C-site N neighboring C-site O in 4H-SiC (minimum-energy configuration at every charge state) was studied in DD-r²SCAN (remark: the pair may not be bound; not checked against measurements), where its V_rel (q = +2, EF = VBM) equals -1.2 Å^3, its trace of the relaxation volume tensor for q = +2, EF at the CBM equals -0.2 Å^3, its linear strain dependence of the formation energy under in-plane biaxial tension on (001), defect charge +2, Fermi level pinned at the valence band edge equals -101 meV/%, its dE_f/dε for uniaxial stress ∥ [100] (ε > 0 in tension, q = +2, EF = E_VBM, min. over orientations) equals -110 meV/% and its strain coefficient of the formation energy (tension positive) for uniaxial loading along [100] with free lateral relaxation, most positive over orientations, charge +2, Fermi level at EV equals 45 meV/%.
C on Si's site next to F on O's site in α-quartz SiO2 (space group P3221) (in its lowest form at each charge) was studied in r²SCAN (remark: not checked against measurements), where its V_rel (q = +1, EF = VBM) equals -16.1 Å^3, its trace of the relaxation volume tensor for q = +1, EF at the CBM equals -1.2 Å^3, its linear strain dependence of the formation energy under in-plane biaxial tension on (001), defect charge +1, Fermi level pinned at the valence band edge equals 81 meV/%, its dE_f/dε for uniaxial stress ∥ [100] (ε > 0 in tension, q = +1, EF = E_VBM, min. over orientations) equals 14 meV/% and its strain coefficient of the formation energy (tension positive) for uniaxial loading along [100] with free lateral relaxation, most positive over orientations, charge +1, Fermi level at EV equals 72 meV/%.
Within r²SCAN, C_i migration in TaN (space group P-6m2) (at rest C takes a site of N and pushes that atom out, at the highest saddle for diffusion within the (001) plane, C next to 3 N and 6 Ta) (remark: rough, from a coarse k-mesh) is found to have a relaxation volume ΔV_rel of 8.7 Å^3.
Within HSE, N on O's site next to interstitial H in HfO2 (space group Pca21) (in its lowest form at each charge) (remark: not checked against measurements) is found to have a relaxation volume in charge state 0 of 2.5 Å^3, a dE_f/dε for biaxial strain in the (001) plane, tension positive, q = 0 of -50 meV/% and a strain derivative of the defect formation energy under uniaxial tension along [100], charge state 0 of -16 meV/%.
Within r²SCAN, an oxygen–zirconium divacancy in zircon-type ZrSiO4 (minimum-energy configuration at every charge state) (remark: not checked against measurements) is found to have a V_rel (q = -2, EF = VBM) of 8.9 Å^3, a trace of the relaxation volume tensor for q = -2, EF at the CBM of 0.1 Å^3, a linear strain dependence of the formation energy under in-plane biaxial tension on (001), defect charge -2, Fermi level pinned at the valence band edge of -74 meV/%, a dE_f/dε for uniaxial stress ∥ [100] (ε > 0 in tension, q = -2, EF = E_VBM, min. over orientations) of -68 meV/% and a strain coefficient of the formation energy (tension positive) for uniaxial loading along [100] with free lateral relaxation, most positive over orientations, charge -2, Fermi level at EV of -2 meV/%.
Within r²SCAN, N-site F neighboring N-site P in wurtzite GaN (minimum-energy configuration at every charge state) (remark: not checked against measurements) is found to have a relaxation volume in charge state 0 of 19.6 Å^3, a dE_f/dε for biaxial strain in the (001) plane, tension positive, q = 0 of -292 meV/%, a lowest slope of formation energy vs. tensile strain among defect orientations, uniaxial stress along [100], charge 0 of -165 meV/% and a dE_f/dε for uniaxial stress ∥ [100] (ε > 0 in tension, q = 0, max. over orientations) of 8 meV/%.
Within DD-r²SCAN, the O self-interstitial in cubic Y2O3 (space group Ia-3) (minimum-energy configuration at every charge state) (remark: not checked against measurements) is found to have a V_rel (q = +1, EF = VBM) of 8.6 Å^3 and a trace of the relaxation volume tensor for q = +1, EF at the CBM of 13.3 Å^3.
Within HSE, a vacancy of C next to a vacancy of C in C (space group Fd-3m) (in its lowest form at each charge) is found to have a V_rel (q = -2, EF = VBM) of -0.1 Å^3, a trace of the relaxation volume tensor for q = -2, EF at the CBM of -1.8 Å^3, a linear strain dependence of the formation energy under in-plane biaxial tension on (001), defect charge -2, Fermi level pinned at the valence band edge of 4 meV/%, a dE_f/dε for uniaxial stress ∥ [110] (ε > 0 in tension, q = -2, EF = E_VBM, min. over orientations) of -10 meV/% and a strain coefficient of the formation energy (tension positive) for uniaxial loading along [110] with free lateral relaxation, most positive over orientations, charge -2, Fermi level at EV of 14 meV/%.
Al-site B neighboring the N vacancy in wurtzite AlN (space group P63mc) (minimum-energy configuration at every charge state) was studied in HSE (remark: not checked against measurements), where its relaxation volume in charge state 0 equals -8.7 Å^3, its dE_f/dε for biaxial strain in the (001) plane, tension positive, q = 0 equals 138 meV/%, its lowest slope of formation energy vs. tensile strain among defect orientations, uniaxial stress along [100], charge 0 equals 7 meV/% and its dE_f/dε for uniaxial stress ∥ [100] (ε > 0 in tension, q = 0, max. over orientations) equals 133 meV/%.
Mg on Zr's site next to interstitial H in monoclinic ZrO2 (space group P21/c) (in its lowest form at each charge) was studied in r²SCAN (remark: not checked against measurements), where its V_rel (q = -1, EF = VBM) equals 1.6 Å^3, its trace of the relaxation volume tensor for q = -1, EF at the CBM equals 1.5 Å^3, its linear strain dependence of the formation energy under in-plane biaxial tension on (001), defect charge -1, Fermi level pinned at the valence band edge equals -17 meV/% and its strain coefficient of the formation energy for uniaxial stress along [100], tension positive, charge state q = -1, EF = VBM equals -60 meV/%.
Within r²SCAN, Si-site Os in β-Si3N4 (space group P63/m) (minimum-energy configuration at every charge state) (remark: not checked against measurements) is found to have a relaxation volume in charge state 0 of 7.1 Å^3, a dE_f/dε for biaxial strain in the (001) plane, tension positive, q = 0 of -125 meV/%, a lowest slope of formation energy vs. tensile strain among defect orientations, uniaxial stress along [100], charge 0 of -106 meV/% and a dE_f/dε for uniaxial stress ∥ [100] (ε > 0 in tension, q = 0, max. over orientations) of 14 meV/%.
Al-site Nb in α-Al2O3 (minimum-energy configuration at every charge state) was studied in DD-r²SCAN (remark: not checked against measurements), where its relaxation volume in charge state 0 equals 10.6 Å^3.
Within DD-r²SCAN, N on O's site next to Si on Ga's site in beta-Ga2O3 (space group C2/m) (in its lowest form at each charge) (remark: the pair may not be bound; not checked against measurements) is found to have a V_rel (q = +1, EF = VBM) of -2.4 Å^3 and a trace of the relaxation volume tensor for q = +1, EF at the CBM of 4.8 Å^3.
Mo-site Ru in MoSi2 (space group I4/mmm) was studied in r²SCAN, where its ΔV_rel, 225-site supercell equals -2.1 Å^3, its nearest defect atom–Si distance equals 2.63 Å and its Q_Bader(Ru), defect atom equals -0.69 e.
Within HSE, O-site F neighboring F in an interstitial position in InGaZnO4 (space group P2/m) (ordered-cation model, ground-state structure for each q) (remark: not checked against measurements) is found to have a V_rel (q = +2, EF = VBM) of 16.8 Å^3 and a trace of the relaxation volume tensor for q = +2, EF at the CBM of 24.2 Å^3.
Within r²SCAN, Ru in an interstitial position in zinc-blende GaAs (space group F-43m) (minimum-energy configuration at every charge state) is found to have a V_rel (q = +2, EF = VBM) of 7.8 Å^3, a trace of the relaxation volume tensor for q = +2, EF at the CBM of 43.2 Å^3, a linear strain dependence of the formation energy under in-plane biaxial tension on (001), defect charge +2, Fermi level pinned at the valence band edge of -40 meV/% and a strain coefficient of the formation energy for uniaxial stress along [110], tension positive, charge state q = +2, EF = VBM of -20 meV/%.
B-site Be in c-BN (minimum-energy configuration at every charge state) was studied in r²SCAN (remark: not checked against measurements), where its V_rel (q = -1, EF = VBM) equals 2.7 Å^3, its trace of the relaxation volume tensor for q = -1, EF at the CBM equals 2.2 Å^3, its linear strain dependence of the formation energy under in-plane biaxial tension on (001), defect charge -1, Fermi level pinned at the valence band edge equals -104 meV/% and its strain coefficient of the formation energy for uniaxial stress along [110], tension positive, charge state q = -1, EF = VBM equals -52 meV/%.
Within DD-r²SCAN, interstitial Li next to interstitial O in diamond cubic Si (space group Fd-3m) (in its lowest form at each charge) is found to have a V_rel (q = +1, EF = VBM) of 17.5 Å^3, a trace of the relaxation volume tensor for q = +1, EF at the CBM of 14.8 Å^3, a linear strain dependence of the formation energy under in-plane biaxial tension on (001), defect charge +1, Fermi level pinned at the valence band edge of -137 meV/%, a dE_f/dε for uniaxial stress ∥ [110] (ε > 0 in tension, q = +1, EF = E_VBM, min. over orientations) of -117 meV/% and a strain coefficient of the formation energy (tension positive) for uniaxial loading along [110] with free lateral relaxation, most positive over orientations, charge +1, Fermi level at EV of -12 meV/%.
Within r²SCAN, Zr on Si's site in NiSi (space group Pnma) is found to have a ΔV_rel, 192-site supercell of 9.8 Å^3, a nearest defect atom–Ni distance of 2.44 Å, a displacement of the Zr defect atom from its site center of 0.33 Å and a Q_Bader(Zr), defect atom of 1.62 e.
Ti-site Al in anatase TiO2 (space group I41/amd) (minimum-energy configuration at every charge state) was studied in DD-r²SCAN (remark: not checked against measurements), where its V_rel (q = -1, EF = VBM) equals -3.8 Å^3, its trace of the relaxation volume tensor for q = -1, EF at the CBM equals -3.6 Å^3, its linear strain dependence of the formation energy under in-plane biaxial tension on (001), defect charge -1, Fermi level pinned at the valence band edge equals -8 meV/% and its strain coefficient of the formation energy for uniaxial stress along [100], tension positive, charge state q = -1, EF = VBM equals -3 meV/%.
C in an interstitial position in rock-salt TiN (space group Fm-3m) (lowest-energy structure on the migration pathway) was studied in RPBE (remark: not checked against measurements), where its relaxation volume ΔV_rel equals 12.0 Å^3.
Zn-site Fe in wurtzite ZnO (minimum-energy configuration at every charge state) was studied in HSE (remark: not checked against measurements), where its V_rel (q = +1, EF = VBM) equals 2.0 Å^3, its trace of the relaxation volume tensor for q = +1, EF at the CBM equals 4.5 Å^3, its linear strain dependence of the formation energy under in-plane biaxial tension on (001), defect charge +1, Fermi level pinned at the valence band edge equals -36 meV/% and its strain coefficient of the formation energy for uniaxial stress along [100], tension positive, charge state q = +1, EF = VBM equals -10 meV/%.
The Ru vacancy in Ru2Si (space group Pnma) (4-fold Wyckoff position with site symmetry .m., lowest-energy such configuration found) was studied in r²SCAN, where its ΔV_rel, 96-site supercell equals -4.4 Å^3.
B on Mg's site next to F on O's site in MgO (space group Fm-3m) (in its lowest form at each charge) was studied in DD-r²SCAN (remark: not checked against measurements), where its V_rel (q = +1, EF = VBM) equals 2.4 Å^3 and its trace of the relaxation volume tensor for q = +1, EF at the CBM equals 12.8 Å^3.
A vacancy of Zn next to a vacancy of Zn in zinc-blende ZnS (space group F-43m) (in its lowest form at each charge) was studied in HSE (remark: the pair may not be bound; an unsure charge correction; not checked against measurements), where its V_rel (q = -3, EF = VBM) equals -11.2 Å^3 and its trace of the relaxation volume tensor for q = -3, EF at the CBM equals -41.6 Å^3.
Within r²SCAN, Al-site Cu in B2 NiAl (remark: not checked against measurements) is found to have a relaxation volume ΔV_rel of -1.9 Å^3, a slope of the defect formation energy versus biaxial strain in the (001) plane (tensile positive) of 15 meV/% and a strain coefficient of the formation energy for uniaxial stress along [100], tension positive of 5 meV/%.
Within GGA-PBEsol, the Zr–vacancy pair in Ag (space group Fm-3m) (lowest-energy structure on the migration pathway) (remark: a rival form or path lies close; this method missed its lab check) is found to have a relaxation volume ΔV_rel of -0.6 Å^3.
Substitutional Co in face-centered cubic Ir was studied in GGA-PBEsol (remark: this method missed its lab check), where its relaxation volume ΔV_rel equals -3.2 Å^3, its slope of the defect formation energy versus biaxial strain in the (111) plane (tensile positive) equals 114 meV/% and its strain coefficient of the formation energy for uniaxial stress along [100], tension positive equals 33 meV/%.
Ru in an interstitial position in c-In2O3 (lowest-energy structure on the migration pathway) was studied in HSE (remark: not checked against measurements), where its V_rel (q = +2, EF = VBM) equals 9.0 Å^3 and its trace of the relaxation volume tensor for q = +2, EF at the CBM equals 20.9 Å^3.